HSE06 run on an O vacancy with added S near the interface of amorphous SiO2 on amorphous InGaZnO4, 0.8 Å into the amorphous InGaZnO4 from interface 1 (remark: one site in one model) finished: net spin moment (charge state +1) = 1 μB, length of the S atom's shortest bond, to Si (charge state +1) = 2.178 Å, intrinsic atomic orbital (IAO) charge of the S atom (charge state +1) = -0.11 e, largest Hirshfeld spin of one atom, on S (charge state +1) = 0.63 μB